{"compound": "YPd15Sb4", "space_group": "P4/mmm", "method": "r²SCAN", "interband ε_2 at 3 eV": 13, "interband ε_2 at 5 eV": 7.4}
{"compound": "HfNbGa₆", "space_group": "P4/mmm, no. 123", "method": "r²SCAN", "interband ε_2 at 3 eV": 33, "interband ε_2 at 5 eV": 15}
{"compound": "LaRu₂PdGa₄", "space_group": "R3̄m, no. 166", "method": "r²SCAN", "interband ε_2 at 3 eV": 11, "interband ε_2 at 5 eV": 6.3}
{"compound": "CaLa2Al", "space_group": "P4/mmm", "method": "r²SCAN", "interband ε_2 at 0.5 eV": 36, "interband ε_2 at 0.75 eV": 45, "interband ε_2 at 1 eV": 41, "interband ε_2 at 1.25 eV": 33, "interband ε_2 at 1.5 eV": 29, "interband ε_2 at 2 eV": 15}